Calculated properties

Al(CH₃)-covered Rh(100), simulation cell of 1.16 nm² in the surface plane
functional: rev-vdW-DF2
WF at 0.9 per nm²: 5.22 eV
average Bader charge per adsorbate at a coverage of 0.9 nm⁻²: 1.25 e
WF at 6.9 per nm²: 5.01 eV
average Bader charge per adsorbate at a coverage of 6.9 nm⁻²: 1.23 e
WF at 8.6 per nm²: 5.04 eV
average Bader charge per adsorbate at a coverage of 8.6 nm⁻²: 1.25 e

elemental ruthenium in P6₃/mmc, interstitial-interstitial B–O complex, 3.16 Å pair in a 96-site cell, first shells of 6 Ru for B and 4 Ru for O, 1 host atom common to both
functional: r2SCAN
remark: not checked against measurements; may not be converged with the cell's size
binding energy of the complex (positive if association is favoured): -0.178 eV

monoclinic zirconium oxide, gadolinium substituting for zirconium (Gd_Zr)
functional: DD-RSH-CAM
remark: this method missed its lab check; 4f levels left out
(-/+) transition level above the valence band: 1.58 eV
(-/+) transition level below the conduction band: 4.75 eV

OH-terminated α-cristobalite SiO₂(101) with 4.9 single Si-OH groups per nm², band of the O-H stretch of OH bonded to Si (one mode per cell) at the reacting site after the step O-H* + SiH2I2 → O-SiH2I* + HI, lateral cell size 1.6 nm²
functional: r2SCAN+rVV10
remark: not checked against measurements; the product may have lower forms
infrared intensity per cell for polarization perpendicular to the surface: 37 km/mol

O vacancy in the vicinity of the a-Al₂O₃/a-HfO₂ interface, 5.0 Å into the amorphous Al2O3 from interface 1, total charge +2, reaction: H in the O vacancy + H on a nearby anion → the vacancy + H2
functional: HSE06 + transition-state theory with a kT/h prefactor
remark: one path at one site in one model; the vacancy has moved by the end; not checked against measurements
log10 of the backward rate constant in s⁻¹, including ZPE correction, at 125 °C: 9.9
log10 of the backward rate constant in s⁻¹, including ZPE correction, at 400 °C: 11.4

Si₀.₅Ge₀.₅(100)-2×1 with one H saturating the dangling bond of each dimer atom, etch step (*Si)SiH3 → *SiH + SiH2(g) (SiH2 leaving; once the site has reacted with 2 H2), reacting Si with initial Si–H 1.48, 1.49, 1.49 Å and Si–Si 2.35 Å, 1.48 Å and 2.35 Å bonds cleaved, 1.22 nm² supercell
functional: r2SCAN+rVV10
remark: this method missed its lab check on barriers; a lower path may exist; may include the relief of strain in an etched pit; no saddle was found; one random arrangement of the alloy
activation energy Ea: 2.84 eV

ordered In₀.₂₅Al₀.₇₅As in P-43m, phosphorus substituting for aluminum (P_Al), atomically ordered alloy
functional: r2SCAN
nearest-neighbor P-As distance (charge state -1): 2.36 Å
off-centre displacement of the P atom at charge -1: 1.20 Å
nearest-neighbor P-As distance (charge state -2): 2.36 Å
off-centre displacement of the P atom at charge -2: 1.06 Å

c-boron nitride, zinc interstitial defect (Znᵢ), under the most favourable growth conditions for the dopant, Δμ_Zn = 0 eV relative to the elemental phase
functional: r2SCAN with HSE06 band edges
remark: a lower state may be missing; the guest may have taken a host atom's site; not converged with the cell's size; not checked against measurements
formation energy (EF = Eg/2): 14.23 eV

hydrogen-terminated Ge(001)-2×1 surface, reaction SiHCl3(g) + H* → SiHCl2* + HCl(g) (exchange with a surface group; the molecule's Si atom gives one of its own H atoms to the leaving group, and takes the surface's) at a surface Sn atom next to Ge, 2.56 nm² slab cell
functional: transition-state theory on RPBE//r2SCAN+rVV10
remark: not checked against measurements
decadic logarithm of the rate per available site in 1/s, from the gas phase over the barrier, at 1 Torr and 300 °C: -16.9
decadic logarithm of the rate per available site in 1/s, from the gas phase over the barrier, at 1 Torr and 400 °C: -14.0
decadic logarithm of the rate per available site in 1/s, from the gas phase over the barrier, at 1 Torr and 500 °C: -11.8

OH-terminated m-HfO₂(-111) (terminal OH: 2.3 nm⁻², bridging OH: 2.3 nm⁻²), surface O atom (bonded to Hf, and to Mo of the adsorbate; accepting an H bond from O; 0.3 Å above the adsorbate-free surface's top heavy atom; one of 2 alike) beside the adsorbed product of the step O-H* + O-MoO2Cl* → (O)2MoO2* + HCl (earlier: MoO2Cl2 binds at O-H and loses Cl as HCl), coverage = 0.76/nm2
functional: HSE06 ΔSCF on r2SCAN+rVV10 geometries
remark: its lab check passed, but had no case like this; the product may have lower forms
O 1s core ionization energy (relative to the vacuum level of the surface with no adsorbate, calibrated using one experimental peak): 535.25 eV
O 1s CLS relative to the substrate component: 0.06 eV

bare anatase TiO2(001), etch step *TiF3 + HF(g) → *TiF3-F + H (on 1 OH) (HF splitting its H-F bond; once the site has reacted with 3 HF), 1.28 nm² cell
functional: transition-state theory on RPBE//r2SCAN+rVV10
remark: not checked against measurements; the surface is metastable, as it has a lower form
log10 of the rate in s⁻¹ at which a free site reacts over the barrier with the gas at 1 Torr, 600 °C: 1.7
log10 of the unimolecular rate constant in s⁻¹ at 25 °C, adsorbed state to transition state: 9.3

perovskite NaTaO3, (111) film at 0% biaxial strain, space group Pnma
functional: PBEsol
remark: not checked against measurements; functionals give different space groups
lowest non-acoustic phonon frequency at the gamma point (20-atom cell, LO-TO splitting omitted): 59 cm-1
ω_max(Γ) (optical modes, 20-atom cell, no LO-TO splitting): 939 cm-1